formula  case  functional  remark  result
Ge dangling bond (backed by two O and one Ge) with added NH2 near the interface of GeO2 on Ge(001) (model 2)  in the amorphous GeO2, 1.2 Å away from interface 1  HISS  one site in one model; the site was built around H, so may be tight; a lower structure may be missing; its depth differs with its charge; not checked against measurements  reaction energy for passivation exchanging atoms with gas-phase N2 and H2, Fermi level at mid-gap of Ge, exothermic negative -2.06 eV; ΔE_pass (from NH3, 1/2 H2 released, E_F at Ge midgap, negative if exothermic) -0.83 eV
As dangling bond (backed by one Al, one Ga and one In) with added NH2 near the interface of Al2O3 on As-terminated In0.5Ga0.5As(001)  1.1 Å below the upper Al2O3/As-terminated In0.5Ga0.5As(001) interface (interface 1), in the In0.5Ga0.5As  HSE06 hybrid DFT  one site in one model; the site was built around H, so may be tight; a lower structure may be missing; the passivant also bonds to other atoms; not checked against measurements  ΔE_rxn for passivation against N2 and H2 molecules at a mid-gap E_F of In0.5Ga0.5As (negative exothermic) -1.04 eV; reaction energy of passivation by NH3 with 1/2 H2 released (negative if exothermic), E_F at mid-gap of In0.5Ga0.5As 0.08 eV
O vacancy with added NH near the interface of SiO2 on Si(001) (model 2)  in the amorphous SiO2, 0.2 Å away from interface 1  r2SCAN meta-GGA  one site in one model; not checked against measurements  reaction energy for passivation exchanging atoms with gas-phase N2 and H2, Fermi level at mid-gap of Si, exothermic negative -2.91 eV; passivation energy using NH3, liberating H2, negative when exothermic, with E_F at gap centre of Si -1.92 eV
C dangling bond (backed by three C, a C on a Si site of the top layer) with added NH2 near the interface of SiO2 on the polar faces of 4H-SiC (model 4)  d = 1.1 Å into 4H-SiC, interface 1: SiO2/Si-face 4H-SiC(0001)  HISS  one site in one model; the site was built around H, so may be tight; a lower structure may be missing; its depth differs with its charge; not checked against measurements  passivation reaction energy (negative if exothermic) exchanging atoms with N2 molecules and H2 molecules (Fermi level at mid-gap of 4H-SiC) -1.91 eV; passivation energy using NH3, liberating 1/2 H2, negative when exothermic, with E_F at gap centre of 4H-SiC -0.68 eV